Relaxed structures from a DFT study of the etch step (*N)2(*NH)SiF + HF(g) + MeOH(g) → (*N)2SiF2···*NH2 + CH3OH(g) (HF adding across the Si-N back bond (to *NH), with MeOH as the proton's relay) on β-Si3N4(0001) with 6.0 NH2 and 6.0 NH per nm²

They can include metastable forms, forms that only their symmetry keeps from distorting, and reference structures, such as a clean host or a free molecule. Many lattices were held, and may come from another functional. Learned potentials proposed many of the starting structures, and made any amorphous part.

A slab (1 C, 2 F, 48 H, 68 N, 1 O and 45 Si atoms), relaxed in r2SCAN+rVV10 with the first 60 atoms held:
165
Lattice="13.1581 0 0 -6.5791 11.3953 0 0 0 27.5" pbc="T T F"
H 10.907 0.976 6
H 6.859 1.361 6
H 1.971 1.461 6
H 4.328 4.775 6
H 0.28 5.159 6
H 8.55 5.26 6
H -2.251 8.573 6
H 6.859 8.958 6
H 1.971 9.058 6
H 4.546 1.866 6.36
H -0.657 2.727 6.36
H 9.269 3.005 6.359
H -2.033 5.664 6.36
H 5.922 6.525 6.36
H 2.689 6.803 6.359
H 4.546 9.463 6.36
H -0.657 10.323 6.36
H -3.89 10.602 6.359
N 8.772 0 7.197
Si 10.487 0.212 7.197
Si 7.731 1.379 7.197
Si 1.52 2.207 7.197
N -0.203 2.392 7.197
N 4.609 2.426 7.197
N 8.752 2.779 7.197
N 2.193 3.798 7.197
Si 3.908 4.011 7.197
Si 1.152 5.177 7.197
Si 8.099 6.006 7.197
N -1.97 6.225 7.197
N 6.376 6.191 7.197
N 2.173 6.577 7.197
N -4.386 7.597 7.197
Si -2.672 7.809 7.197
Si 7.731 8.975 7.197
Si 1.52 9.804 7.197
N -0.203 9.989 7.197
N 4.609 10.023 7.197
N -4.406 10.375 7.197
N 4.386 0 8.649
N 10.985 1.02 8.649
N 1.97 1.372 8.649
N 6.783 1.406 8.649
Si 5.059 1.591 8.649
Si -1.152 2.42 8.649
Si 9.251 3.586 8.649
N -2.193 3.799 8.649
N 4.406 4.818 8.649
N 0.203 5.205 8.649
N 8.549 5.171 8.649
Si -1.52 5.389 8.649
Si 5.427 6.218 8.649
Si 2.672 7.384 8.649
N 4.386 7.597 8.649
N -2.173 8.617 8.649
N 1.97 8.969 8.649
N 6.782 9.003 8.649
Si 5.059 9.188 8.649
Si -1.152 10.017 8.649
Si -3.908 11.183 8.649
N 8.774 0.001 10.131
Si 10.495 0.199 10.103
Si 7.74 1.39 10.101
Si 1.507 2.216 10.083
N -0.219 2.39 10.099
N 4.615 2.414 10.095
N 8.761 2.793 10.095
N 2.191 3.803 10.124
Si 3.913 4.002 10.103
Si 1.157 5.195 10.102
Si 8.085 6.006 10.102
N -1.962 6.211 10.093
N 6.359 6.186 10.095
N 2.18 6.593 10.095
N -4.386 7.596 10.127
Si -2.666 7.797 10.102
Si 7.736 8.984 10.102
Si 1.506 9.805 10.102
N -0.219 9.99 10.095
N 4.618 10.01 10.094
N -4.401 10.389 10.094
N 1.97 1.385 11.53
N 10.993 0.999 11.56
N 6.794 1.416 11.554
Si 5.075 1.586 11.553
Si -1.163 2.403 11.563
Si 9.248 3.603 11.557
N 4.406 4.8 11.558
N 0.214 5.218 11.556
N 8.535 5.176 11.555
Si -1.506 5.388 11.557
Si 5.416 6.203 11.559
Si 2.669 7.403 11.557
N 4.388 7.596 11.646
N -2.172 8.603 11.554
N 1.953 8.975 11.555
N 6.794 9.011 11.553
Si 5.077 9.183 11.557
Si -1.165 10.004 11.557
Si -3.913 11.192 11.555
N 4.384 0.001 11.651
N -2.188 3.796 11.655
Si 1.54 2.251 12.935
N 4.56 2.461 12.93
N 8.751 2.726 12.936
N 6.42 6.205 12.939
N -2.024 6.257 12.932
N 2.174 6.531 12.938
N -0.157 10.013 12.936
N 4.565 10.05 12.938
N -4.436 10.342 12.933
Si 10.476 0.224 13.024
Si 7.725 1.362 13.015
N -0.148 2.403 12.956
Si 3.9 4.037 13.033
Si 1.136 5.179 13.024
Si 8.117 6.01 13.019
Si -2.688 7.832 13.02
Si 7.717 8.967 13.023
Si 1.537 9.802 13.021
N 2.19 3.807 13.16
N 8.767 7.603 13.177
N 2.19 11.394 13.182
H 9.509 2.676 13.618
H -0.46 3.116 13.623
H -2.439 5.625 13.618
H 2.927 6.488 13.626
H 6.074 6.873 13.629
H 4.16 9.414 13.627
H -0.514 10.665 13.634
H 4.348 1.839 13.702
H -3.761 10.401 13.693
F 2.024 1.402 14.246
N 10.898 1.134 14.428
N 6.728 1.317 14.433
N 4.307 4.908 14.449
N 0.144 5.089 14.427
N 8.688 5.179 14.422
N -2.237 8.719 14.433
N 6.716 8.877 14.428
N 2.097 8.976 14.429
H -0.547 5.819 14.538
H 11.868 1.362 14.596
H 6.176 2.142 14.625
H 8.381 4.226 14.561
H 5.268 5.135 14.649
H 1.791 8.025 14.583
H -1.251 8.887 14.578
H 6.074 9.641 14.594
H 10.425 0.859 15.277
H 7.23 1.031 15.265
H 3.752 4.726 15.278
H 0.673 4.949 15.283
H 8.644 5.712 15.28
H -2.678 8.391 15.282
H 7.206 8.615 15.273
H 2.071 9.518 15.282
H 1.388 1.863 15.765
O 1.061 2.258 16.594
H 1.75 3.58 16.7
F 2.195 4.451 16.727
H 0.848 0.401 17.506
C 1.337 1.364 17.675
H 2.413 1.211 17.804
H 0.93 1.818 18.578

A slab (1 C, 2 F, 48 H, 68 N, 1 O and 45 Si atoms), relaxed in r2SCAN+rVV10 with the first 60 atoms held:
165
Lattice="13.1581 0 0 -6.5791 11.3953 0 0 0 27.5" pbc="T T F"
H 10.907 0.976 6
H 6.859 1.361 6
H 1.971 1.461 6
H 4.328 4.775 6
H 0.28 5.159 6
H 8.55 5.26 6
H -2.251 8.573 6
H 6.859 8.958 6
H 1.971 9.058 6
H 4.546 1.866 6.36
H -0.657 2.727 6.36
H 9.269 3.005 6.359
H -2.033 5.664 6.36
H 5.922 6.525 6.36
H 2.689 6.803 6.359
H 4.546 9.463 6.36
H -0.657 10.323 6.36
H -3.89 10.602 6.359
N 8.772 0 7.197
Si 10.487 0.212 7.197
Si 7.731 1.379 7.197
Si 1.52 2.207 7.197
N -0.203 2.392 7.197
N 4.609 2.426 7.197
N 8.752 2.779 7.197
N 2.193 3.798 7.197
Si 3.908 4.011 7.197
Si 1.152 5.177 7.197
Si 8.099 6.006 7.197
N -1.97 6.225 7.197
N 6.376 6.191 7.197
N 2.173 6.577 7.197
N -4.386 7.597 7.197
Si -2.672 7.809 7.197
Si 7.731 8.975 7.197
Si 1.52 9.804 7.197
N -0.203 9.989 7.197
N 4.609 10.023 7.197
N -4.406 10.375 7.197
N 4.386 0 8.649
N 10.985 1.02 8.649
N 1.97 1.372 8.649
N 6.783 1.406 8.649
Si 5.059 1.591 8.649
Si -1.152 2.42 8.649
Si 9.251 3.586 8.649
N -2.193 3.799 8.649
N 4.406 4.818 8.649
N 0.203 5.205 8.649
N 8.549 5.171 8.649
Si -1.52 5.389 8.649
Si 5.427 6.218 8.649
Si 2.672 7.384 8.649
N 4.386 7.597 8.649
N -2.173 8.617 8.649
N 1.97 8.969 8.649
N 6.782 9.003 8.649
Si 5.059 9.188 8.649
Si -1.152 10.017 8.649
Si -3.908 11.183 8.649
N 8.779 0.004 10.132
Si 10.498 0.196 10.111
Si 7.739 1.389 10.102
Si 1.518 2.219 10.076
N -0.217 2.395 10.112
N 4.612 2.415 10.094
N 8.768 2.791 10.097
N 2.194 3.803 10.098
Si 3.915 4.004 10.099
Si 1.16 5.192 10.095
Si 8.083 6.006 10.102
N -1.967 6.208 10.092
N 6.359 6.192 10.096
N 2.177 6.594 10.099
N 8.77 7.593 10.122
Si -2.67 7.797 10.101
Si 7.732 8.977 10.103
Si 1.507 9.806 10.104
N -0.218 9.991 10.095
N 4.62 10.01 10.099
N -4.404 10.381 10.088
N 1.976 1.374 11.507
N 6.788 1.416 11.548
Si -1.192 2.405 11.54
N 4.406 4.812 11.547
N 0.207 5.186 11.537
N -2.183 8.604 11.549
Si -3.91 11.175 11.547
N 11.009 0.99 11.588
Si 5.071 1.585 11.551
Si 9.236 3.605 11.563
N 8.535 5.177 11.554
Si -1.506 5.397 11.558
Si 5.417 6.21 11.562
Si 2.658 7.403 11.567
N 1.953 8.977 11.555
N 6.788 8.994 11.551
Si 5.073 9.182 11.565
Si -1.168 9.999 11.556
N -2.196 11.393 11.647
N -2.187 3.795 11.675
N 4.378 7.597 11.66
Si 1.686 2.234 12.94
N 4.557 2.47 12.921
N 8.733 2.725 12.933
N -2.011 6.268 12.93
N -0.168 9.991 12.936
N 4.58 10.062 12.948
N -4.459 10.339 12.92
Si 7.708 1.36 13.015
N -0.12 2.366 13.034
N 2.193 3.821 13.044
Si 3.902 4.05 13.018
Si 1.119 5.177 13.015
Si 8.113 6.005 13.026
N 6.412 6.182 12.95
N 2.127 6.549 12.952
Si -2.692 7.837 13.024
Si 7.708 8.957 13.025
Si 1.525 9.794 13.024
Si 10.449 0.213 13.061
N 8.762 7.596 13.166
N 2.166 11.389 13.152
H 9.473 2.712 13.635
H -0.311 3.241 13.613
H -2.398 5.637 13.633
H -0.398 1.612 13.669
H 4.401 1.872 13.724
H 2.864 6.507 13.659
H 6.058 6.828 13.657
H 4.227 9.424 13.662
H -3.849 10.477 13.721
H -0.548 10.604 13.655
F 2.169 1.359 14.168
N 6.726 1.309 14.435
N 0.132 4.885 14.369
N 8.698 5.182 14.425
N -2.257 8.719 14.437
N 6.722 8.875 14.438
N 2.093 8.995 14.438
N 10.802 1.098 14.486
N 4.206 4.89 14.475
H 8.359 4.248 14.605
H 1.777 8.058 14.639
H -1.274 8.836 14.638
H 6.131 9.671 14.635
H 6.194 2.13 14.689
H -0.56 5.56 14.656
H 5.148 5.091 14.775
H 11.677 1.253 15.009
H 10.044 1.055 15.155
H 0.658 4.436 15.168
H 3.601 4.583 15.238
H 7.177 0.916 15.25
H 8.711 5.737 15.271
H -2.769 8.463 15.27
H 7.233 8.611 15.271
H 2.134 9.561 15.275
O -0.004 1.625 15.885
H 0.665 2.432 15.981
F 1.546 3.492 16.06
H 1.39 0.1 16.173
C 0.507 0.555 16.646
H 6.312 11.178 16.745
H 0.79 0.883 17.654

A slab (1 C, 2 F, 48 H, 68 N, 1 O and 45 Si atoms), relaxed in r2SCAN+rVV10 with the first 60 atoms held:
165
Lattice="13.1581 0 0 -6.5791 11.3953 0 0 0 27.5" pbc="T T F"
H 10.907 0.976 6
H 6.859 1.361 6
H 1.971 1.461 6
H 4.328 4.775 6
H 0.28 5.159 6
H 8.55 5.26 6
H -2.251 8.573 6
H 6.859 8.958 6
H 1.971 9.058 6
H 4.546 1.866 6.36
H -0.657 2.727 6.36
H 9.269 3.005 6.359
H -2.033 5.664 6.36
H 5.922 6.525 6.36
H 2.689 6.803 6.359
H 4.546 9.463 6.36
H -0.657 10.323 6.36
H -3.89 10.602 6.359
N 8.772 0 7.197
Si 10.487 0.212 7.197
Si 7.731 1.379 7.197
Si 1.52 2.207 7.197
N -0.203 2.392 7.197
N 4.609 2.426 7.197
N 8.752 2.779 7.197
N 2.193 3.798 7.197
Si 3.908 4.011 7.197
Si 1.152 5.177 7.197
Si 8.099 6.006 7.197
N -1.97 6.225 7.197
N 6.376 6.191 7.197
N 2.173 6.577 7.197
N -4.386 7.597 7.197
Si -2.672 7.809 7.197
Si 7.731 8.975 7.197
Si 1.52 9.804 7.197
N -0.203 9.989 7.197
N 4.609 10.023 7.197
N -4.406 10.375 7.197
N 4.386 0 8.649
N 10.985 1.02 8.649
N 1.97 1.372 8.649
N 6.783 1.406 8.649
Si 5.059 1.591 8.649
Si -1.152 2.42 8.649
Si 9.251 3.586 8.649
N -2.193 3.799 8.649
N 4.406 4.818 8.649
N 0.203 5.205 8.649
N 8.549 5.171 8.649
Si -1.52 5.389 8.649
Si 5.427 6.218 8.649
Si 2.672 7.384 8.649
N 4.386 7.597 8.649
N -2.173 8.617 8.649
N 1.97 8.969 8.649
N 6.782 9.003 8.649
Si 5.059 9.188 8.649
Si -1.152 10.017 8.649
Si -3.908 11.183 8.649
N 8.775 0.001 10.127
Si 10.493 0.196 10.101
Si 7.737 1.387 10.102
Si 1.517 2.216 10.088
N -0.215 2.401 10.101
N 4.616 2.413 10.096
N 8.765 2.79 10.1
N 2.195 3.801 10.111
Si 3.915 4.001 10.099
Si 1.16 5.19 10.102
Si 8.083 6.009 10.1
N -1.96 6.213 10.093
N 6.358 6.185 10.096
N 2.176 6.593 10.096
N 8.772 7.595 10.12
Si -2.668 7.799 10.101
Si 7.735 8.98 10.103
Si 1.504 9.805 10.103
N -0.22 9.992 10.095
N 4.621 10.011 10.097
N -4.405 10.388 10.093
N 1.954 1.381 11.535
Si -1.195 2.417 11.519
N -2.182 8.608 11.55
N 10.994 1.002 11.563
N 6.795 1.41 11.555
Si 5.076 1.585 11.556
Si 9.24 3.612 11.556
N 4.4 4.803 11.553
N 0.217 5.189 11.555
N 8.535 5.183 11.555
Si -1.496 5.404 11.558
Si 5.41 6.204 11.559
Si 2.661 7.404 11.559
N 4.381 7.593 11.648
N 1.954 8.979 11.553
N 6.792 8.99 11.55
Si 5.078 9.176 11.558
Si -1.168 10.004 11.558
Si -3.917 11.188 11.555
N 4.381 0.002 11.651
N -2.19 3.808 11.66
N 4.558 2.466 12.93
N 8.739 2.726 12.926
N 6.411 6.198 12.946
N -2.016 6.276 12.924
N 2.143 6.545 12.939
N -0.159 9.998 12.933
N 4.58 10.049 12.935
N -4.459 10.341 12.921
Si 10.466 0.201 13.028
Si 7.719 1.358 13.023
Si 1.607 2.216 12.989
N -0.173 2.38 13.012
Si 3.883 4.037 13.018
Si 1.126 5.185 13.05
Si 8.11 6.016 13.018
Si -2.694 7.845 13.024
Si 7.706 8.964 13.031
Si 1.535 9.797 13.025
N 2.172 3.799 13.119
N 8.763 7.6 13.166
N 2.184 11.394 13.152
H -0.36 3.228 13.585
H 6.062 6.868 13.634
H -0.687 1.673 13.654
H 4.336 1.847 13.703
H -2.333 5.643 13.654
H 2.864 6.547 13.661
H 4.276 9.416 13.673
H -3.874 10.501 13.735
H -0.537 10.604 13.658
H 9.235 3.021 13.758
F 2.132 1.34 14.203
N 11.15 0.971 14.4
N 6.75 1.319 14.447
N 4.269 4.914 14.439
N 0.184 5.059 14.443
N 8.64 5.176 14.444
N -2.253 8.718 14.437
N 2.092 8.997 14.441
N 6.737 8.887 14.456
H 5.229 5.145 14.645
H 6.156 2.107 14.664
H 8.09 4.377 14.732
H -0.517 5.738 14.687
H 1.749 8.075 14.667
H -1.275 8.846 14.652
H 6.301 9.753 14.755
H 10.736 1.751 14.891
H 11.717 0.428 15.057
H 0.29 4.272 15.113
H 8.778 5.791 15.237
H 7.26 8.512 15.239
H 7.212 0.966 15.274
H 3.737 4.673 15.265
H -2.798 8.532 15.267
H 2.196 9.575 15.264
F 0.217 2.716 15.662
H 0.168 1.312 15.979
O 0.024 0.305 16.141
H -4.607 10.955 16.146
C -5.448 11.174 16.825
H -5.741 10.241 17.321
H 1.494 0.471 17.596

A slab (1 C, 2 F, 48 H, 68 N, 1 O and 45 Si atoms), relaxed in r2SCAN+rVV10 with the first 60 atoms held:
165
Lattice="13.1581 0 0 -6.5791 11.3953 0 0 0 27.5" pbc="T T F"
H 10.907 0.976 6
H 6.859 1.361 6
H 1.971 1.461 6
H 4.328 4.775 6
H 0.28 5.159 6
H 8.55 5.26 6
H -2.251 8.573 6
H 6.859 8.958 6
H 1.971 9.058 6
H 4.546 1.866 6.36
H -0.657 2.727 6.36
H 9.269 3.005 6.359
H -2.033 5.664 6.36
H 5.922 6.525 6.36
H 2.689 6.803 6.359
H 4.546 9.463 6.36
H -0.657 10.323 6.36
H -3.89 10.602 6.359
N 8.772 0 7.197
Si 10.487 0.212 7.197
Si 7.731 1.379 7.197
Si 1.52 2.207 7.197
N -0.203 2.392 7.197
N 4.609 2.426 7.197
N 8.752 2.779 7.197
N 2.193 3.798 7.197
Si 3.908 4.011 7.197
Si 1.152 5.177 7.197
Si 8.099 6.006 7.197
N -1.97 6.225 7.197
N 6.376 6.191 7.197
N 2.173 6.577 7.197
N -4.386 7.597 7.197
Si -2.672 7.809 7.197
Si 7.731 8.975 7.197
Si 1.52 9.804 7.197
N -0.203 9.989 7.197
N 4.609 10.023 7.197
N -4.406 10.375 7.197
N 4.386 0 8.649
N 10.985 1.02 8.649
N 1.97 1.372 8.649
N 6.783 1.406 8.649
Si 5.059 1.591 8.649
Si -1.152 2.42 8.649
Si 9.251 3.586 8.649
N -2.193 3.799 8.649
N 4.406 4.818 8.649
N 0.203 5.205 8.649
N 8.549 5.171 8.649
Si -1.52 5.389 8.649
Si 5.427 6.218 8.649
Si 2.672 7.384 8.649
N 4.386 7.597 8.649
N -2.173 8.617 8.649
N 1.97 8.969 8.649
N 6.782 9.003 8.649
Si 5.059 9.188 8.649
Si -1.152 10.017 8.649
Si -3.908 11.183 8.649
Si 10.492 0.189 10.095
Si 7.742 1.374 10.094
Si 1.517 2.194 10.139
N -0.215 2.398 10.087
N 4.624 2.418 10.093
N 8.765 2.781 10.093
N 2.196 3.79 10.118
Si 3.911 4 10.096
Si 1.166 5.176 10.094
Si 8.085 6.014 10.096
N -1.952 6.217 10.094
N 6.362 6.191 10.091
N 2.173 6.589 10.093
N -4.382 7.599 10.122
Si -2.664 7.803 10.103
Si 7.742 8.992 10.102
Si 1.498 9.798 10.103
N -0.225 9.991 10.098
N 4.624 10.008 10.097
N -4.405 10.402 10.105
N 2.199 11.384 10.118
N 6.807 1.382 11.542
Si -1.199 2.412 11.488
Si 9.24 3.605 11.542
N 4.391 4.825 11.535
N 8.534 5.175 11.547
Si 5.411 6.21 11.547
N 6.791 8.976 11.545
N 10.988 0.997 11.557
N 1.911 1.392 11.621
Si 5.091 1.596 11.551
N -2.196 3.807 11.636
N 0.223 5.171 11.551
Si -1.492 5.395 11.55
Si 2.66 7.394 11.557
N 4.378 7.596 11.648
N -2.175 8.606 11.556
N 1.944 8.966 11.555
Si 5.081 9.174 11.556
Si -1.18 10.019 11.56
Si -3.939 11.222 11.585
N 4.374 0.018 11.66
N 4.709 2.532 12.926
N 8.746 2.716 12.913
N 6.412 6.193 12.934
N -2.005 6.26 12.929
N 2.157 6.52 12.941
N -0.169 10.003 12.941
N 4.59 10.048 12.94
N -4.463 10.302 12.927
Si 10.46 0.194 13.014
Si 7.722 1.351 13.012
N -0.207 2.401 12.952
Si 3.921 4.041 13.003
Si 1.172 5.133 13.008
Si 8.105 5.996 13.008
Si -2.688 7.832 13.02
Si 7.708 8.93 13.018
Si 1.525 9.79 13.019
N 2.183 11.382 13.147
N 2.221 3.772 13.151
N 8.772 7.571 13.169
Si 1.621 2.159 13.25
H -0.392 3.284 13.47
H -0.73 1.742 13.597
H -2.372 5.621 13.631
H 2.912 6.485 13.628
H 6.07 6.868 13.621
H -0.527 10.644 13.647
H 4.409 1.903 13.663
H 9.216 3.038 13.749
H 4.238 9.41 13.654
H -3.844 10.431 13.72
F 2.733 1.18 13.982
N 11.11 0.97 14.421
N 0.129 4.984 14.372
N 4.295 4.951 14.425
N 8.624 5.142 14.437
N -2.25 8.7 14.442
N 6.722 8.812 14.435
N 2.095 8.98 14.428
N 6.782 1.306 14.456
H 5.262 5.164 14.622
H -0.505 5.736 14.596
H 1.785 8.037 14.609
H -1.271 8.879 14.616
H 6.166 2.073 14.679
H 8.048 4.354 14.709
H 6.245 9.656 14.729
H 10.579 1.672 14.917
F 1.016 2.249 14.913
H 11.612 0.387 15.086
H 0.515 4.522 15.184
H 8.737 5.758 15.233
H 7.252 8.455 15.222
H 7.254 0.945 15.274
H 3.798 4.648 15.253
H -2.74 8.434 15.285
H 2.137 9.535 15.272
H 0.501 0.884 15.743
O 0.145 0.09 16.192
H -4.575 10.534 16.155
C -5.354 10.86 16.859
H -5.746 9.986 17.384
H 1.683 0.133 17.599

A slab (1 C, 2 F, 48 H, 68 N, 1 O and 45 Si atoms), relaxed in r2SCAN+rVV10 with the first 60 atoms held:
165
Lattice="13.1581 0 0 -6.5791 11.3953 0 0 0 27.5" pbc="T T F"
H 10.907 0.976 6
H 6.859 1.361 6
H 1.971 1.461 6
H 4.328 4.775 6
H 0.28 5.159 6
H 8.55 5.26 6
H -2.251 8.573 6
H 6.859 8.958 6
H 1.971 9.058 6
H 4.546 1.866 6.36
H -0.657 2.727 6.36
H 9.269 3.005 6.359
H -2.033 5.664 6.36
H 5.922 6.525 6.36
H 2.689 6.803 6.359
H 4.546 9.463 6.36
H -0.657 10.323 6.36
H -3.89 10.602 6.359
N 8.772 0 7.197
Si 10.487 0.212 7.197
Si 7.731 1.379 7.197
Si 1.52 2.207 7.197
N -0.203 2.392 7.197
N 4.609 2.426 7.197
N 8.752 2.779 7.197
N 2.193 3.798 7.197
Si 3.908 4.011 7.197
Si 1.152 5.177 7.197
Si 8.099 6.006 7.197
N -1.97 6.225 7.197
N 6.376 6.191 7.197
N 2.173 6.577 7.197
N -4.386 7.597 7.197
Si -2.672 7.809 7.197
Si 7.731 8.975 7.197
Si 1.52 9.804 7.197
N -0.203 9.989 7.197
N 4.609 10.023 7.197
N -4.406 10.375 7.197
N 4.386 0 8.649
N 10.985 1.02 8.649
N 1.97 1.372 8.649
N 6.783 1.406 8.649
Si 5.059 1.591 8.649
Si -1.152 2.42 8.649
Si 9.251 3.586 8.649
N -2.193 3.799 8.649
N 4.406 4.818 8.649
N 0.203 5.205 8.649
N 8.549 5.171 8.649
Si -1.52 5.389 8.649
Si 5.427 6.218 8.649
Si 2.672 7.384 8.649
N 4.386 7.597 8.649
N -2.173 8.617 8.649
N 1.97 8.969 8.649
N 6.782 9.003 8.649
Si 5.059 9.188 8.649
Si -1.152 10.017 8.649
Si -3.908 11.183 8.649
N 8.773 0.001 10.131
Si 10.494 0.199 10.102
Si 7.739 1.391 10.101
Si 1.506 2.212 10.088
N -0.219 2.39 10.098
N 4.615 2.412 10.096
N 8.761 2.793 10.096
N 2.192 3.801 10.127
Si 3.914 4 10.101
Si 1.158 5.193 10.101
Si 8.086 6.007 10.102
N -1.963 6.21 10.094
N 6.36 6.188 10.094
N 2.181 6.592 10.095
N -4.387 7.598 10.123
Si -2.667 7.796 10.1
Si 7.737 8.987 10.102
Si 1.507 9.806 10.101
N -0.218 9.992 10.093
N 4.617 10.01 10.094
N -4.399 10.391 10.096
N 1.961 1.381 11.54
N 10.989 1 11.559
N 6.793 1.417 11.555
Si 5.074 1.582 11.553
Si -1.167 2.403 11.56
Si 9.244 3.604 11.559
N 4.41 4.8 11.557
N 0.214 5.217 11.554
N 8.535 5.177 11.554
Si -1.507 5.386 11.557
Si 5.42 6.206 11.559
Si 2.67 7.404 11.555
N 4.389 7.597 11.648
N -2.169 8.6 11.55
N 1.954 8.976 11.554
N 6.796 9.025 11.554
Si 5.077 9.186 11.558
Si -1.162 10.001 11.555
Si -3.914 11.193 11.561
N -2.191 3.795 11.654
N -2.195 11.392 11.655
N 4.553 2.455 12.931
N 8.743 2.733 12.941
N 6.423 6.208 12.94
N -2.012 6.254 12.936
N 2.171 6.531 12.938
N -0.155 10.011 12.933
N 4.559 10.051 12.936
Si 10.474 0.227 13.024
Si 7.722 1.365 13.017
Si 1.532 2.247 12.954
N -0.154 2.406 12.951
Si 3.898 4.033 13.022
Si 1.138 5.176 13.019
Si 8.121 6.014 13.019
Si -2.682 7.826 13.017
Si 7.718 8.963 13.025
Si 1.539 9.805 13.019
N -4.413 10.339 12.956
N -4.386 7.605 13.149
N 8.767 0.002 13.183
N 2.191 3.808 13.164
H 9.495 2.694 13.631
H -0.482 3.105 13.622
H -2.436 5.626 13.621
H 2.923 6.492 13.627
H 6.094 6.902 13.616
H 4.156 9.416 13.626
H -3.628 10.245 13.605
H -0.512 10.66 13.633
H 4.303 1.828 13.689
F 2.006 1.427 14.265
N 10.906 1.134 14.428
N 6.72 1.309 14.435
N 4.329 4.917 14.434
N 0.141 5.08 14.421
N 8.699 5.214 14.434
N -2.25 8.722 14.424
N 6.718 8.854 14.42
N 2.097 8.977 14.427
H 11.886 1.327 14.581
H 6.159 2.132 14.617
H 8.384 4.273 14.621
H 5.3 5.16 14.575
H -0.541 5.81 14.574
H 1.778 8.03 14.575
H -1.264 8.87 14.594
H 6.048 9.587 14.601
H 10.456 0.828 15.28
H 7.236 1.049 15.267
H 3.876 4.629 15.29
H 0.617 4.823 15.275
H 8.691 5.79 15.268
H -2.742 8.427 15.262
H 7.193 8.547 15.261
H 2.065 9.518 15.281
H -4.694 11.099 15.274
H -2.415 11.249 15.54
O -4.374 10.838 16.154
C 3.48 0.06 16.369
H -4.363 9.388 16.432
H 3.36 1.139 16.493
F -4.324 8.424 16.629
H -2.692 11.025 17.285

A slab (1 C, 2 F, 48 H, 68 N, 1 O and 45 Si atoms), relaxed in r2SCAN+rVV10 with the first 60 atoms held:
165
Lattice="13.1581 0 0 -6.5791 11.3953 0 0 0 27.5" pbc="T T F"
H 10.907 0.976 6
H 6.859 1.361 6
H 1.971 1.461 6
H 4.328 4.775 6
H 0.28 5.159 6
H 8.55 5.26 6
H -2.251 8.573 6
H 6.859 8.958 6
H 1.971 9.058 6
H 4.546 1.866 6.36
H -0.657 2.727 6.36
H 9.269 3.005 6.359
H -2.033 5.664 6.36
H 5.922 6.525 6.36
H 2.689 6.803 6.359
H 4.546 9.463 6.36
H -0.657 10.323 6.36
H -3.89 10.602 6.359
N 8.772 0 7.197
Si 10.487 0.212 7.197
Si 7.731 1.379 7.197
Si 1.52 2.207 7.197
N -0.203 2.392 7.197
N 4.609 2.426 7.197
N 8.752 2.779 7.197
N 2.193 3.798 7.197
Si 3.908 4.011 7.197
Si 1.152 5.177 7.197
Si 8.099 6.006 7.197
N -1.97 6.225 7.197
N 6.376 6.191 7.197
N 2.173 6.577 7.197
N -4.386 7.597 7.197
Si -2.672 7.809 7.197
Si 7.731 8.975 7.197
Si 1.52 9.804 7.197
N -0.203 9.989 7.197
N 4.609 10.023 7.197
N -4.406 10.375 7.197
N 4.386 0 8.649
N 10.985 1.02 8.649
N 1.97 1.372 8.649
N 6.783 1.406 8.649
Si 5.059 1.591 8.649
Si -1.152 2.42 8.649
Si 9.251 3.586 8.649
N -2.193 3.799 8.649
N 4.406 4.818 8.649
N 0.203 5.205 8.649
N 8.549 5.171 8.649
Si -1.52 5.389 8.649
Si 5.427 6.218 8.649
Si 2.672 7.384 8.649
N 4.386 7.597 8.649
N -2.173 8.617 8.649
N 1.97 8.969 8.649
N 6.782 9.003 8.649
Si 5.059 9.188 8.649
Si -1.152 10.017 8.649
Si -3.908 11.183 8.649
N 8.773 0.001 10.132
Si 10.493 0.199 10.102
Si 7.739 1.391 10.101
Si 1.506 2.213 10.088
N -0.219 2.39 10.098
N 4.615 2.413 10.096
N 8.76 2.793 10.096
N 2.192 3.801 10.127
Si 3.914 4.001 10.101
Si 1.158 5.193 10.101
Si 8.086 6.007 10.102
N -1.963 6.21 10.093
N 6.36 6.188 10.095
N 2.182 6.592 10.095
N -4.387 7.597 10.123
Si -2.667 7.796 10.1
Si 7.737 8.987 10.103
Si 1.506 9.806 10.101
N -0.218 9.992 10.093
N 4.617 10.01 10.094
N -4.4 10.391 10.096
N 1.961 1.381 11.539
N -2.17 8.601 11.549
N 10.99 1 11.559
N 6.793 1.417 11.555
Si 5.074 1.582 11.553
Si -1.167 2.404 11.56
Si 9.244 3.605 11.56
N 4.41 4.8 11.557
N 0.214 5.217 11.553
N 8.535 5.177 11.555
Si -1.507 5.387 11.557
Si 5.42 6.206 11.559
Si 2.671 7.404 11.555
N 4.389 7.597 11.648
N 1.955 8.976 11.554
N 6.796 9.025 11.555
Si 5.078 9.186 11.558
Si -1.163 10 11.554
Si -3.914 11.193 11.561
N -2.191 3.796 11.654
N -2.195 11.392 11.654
N 4.553 2.454 12.932
N 8.743 2.732 12.942
N 6.422 6.208 12.942
N -2.011 6.255 12.936
N 2.171 6.532 12.938
N -0.154 10.01 12.932
N 4.56 10.051 12.936
Si 10.474 0.226 13.024
Si 7.723 1.364 13.017
Si 1.532 2.247 12.952
N -0.155 2.406 12.951
Si 3.898 4.032 13.021
Si 1.138 5.176 13.017
Si 8.121 6.015 13.019
Si -2.682 7.826 13.016
Si 7.719 8.965 13.025
Si 1.539 9.805 13.019
N -4.413 10.34 12.956
N -4.386 7.606 13.149
N 8.768 0.002 13.182
N 2.191 3.808 13.16
H 9.496 2.693 13.631
H -0.482 3.105 13.621
H -2.437 5.626 13.62
H 2.923 6.492 13.627
H 6.095 6.904 13.616
H 4.16 9.415 13.627
H -3.631 10.25 13.609
H -0.513 10.657 13.634
H 4.304 1.827 13.69
F 2.005 1.428 14.266
N 10.908 1.132 14.428
N 6.721 1.308 14.435
N 4.327 4.914 14.435
N 0.143 5.077 14.421
N 8.7 5.214 14.433
N -2.249 8.723 14.422
N 6.721 8.858 14.422
N 2.098 8.977 14.427
H 11.889 1.325 14.578
H 6.16 2.131 14.616
H 8.386 4.273 14.618
H 5.298 5.158 14.578
H -0.537 5.808 14.577
H 1.777 8.03 14.575
H -1.263 8.867 14.593
H 6.054 9.594 14.604
H 10.464 0.821 15.282
H 7.237 1.049 15.267
H 3.871 4.628 15.29
H 0.62 4.815 15.273
H 8.692 5.788 15.268
H -2.743 8.431 15.26
H 7.201 8.557 15.264
H 2.061 9.519 15.281
H -4.661 11.142 15.301
H -2.379 11.293 15.527
O -4.325 10.867 16.17
C 3.531 0.089 16.372
H -4.334 9.418 16.442
H 3.41 1.165 16.518
F -4.314 8.452 16.637
H -2.623 11.039 17.272
